[ωB97X-D3(BJ)] gas-phase oxidative addition IrCp + CH4 → IrH(CH3)Cp: Hirshfeld atomic charge on iridium in reactant 1 = 0.05 e, d(C–H) of the reacting bond in the second reactant = 1.10 Å, C-H Mayer BO (reacting bond, reactant 2) = 1.00, Hirshfeld charge at the C center of the second reactant = -0.17 e
[ωB97X-D3(BJ)] gas-phase reaction of Ir(hfac)(CO) with HI to give IrH(hfac)I(CO), hfac: hexafluoroacetylacetonate: Hirshfeld atomic charge on iridium in reactant 1 = 0.16 e, d(I–H) of the reacting bond in the second reactant = 1.61 Å, I-H Mayer BO (reacting bond, reactant 2) = 0.99, Hirshfeld charge at the I center of the second reactant = -0.06 e